Simulation summary

formula  symmetry  theory  Y-site V_zz [×10²¹ V/m²]  yttrium electric field gradient (EFG) asymmetry parameter  Ag-site V_zz [×10²¹ V/m²]  silver electric field gradient (EFG) asymmetry parameter
AgPt4Y2Ge3  P-4m2  r2SCAN meta-GGA  5.81  0.27  -4.00  0.00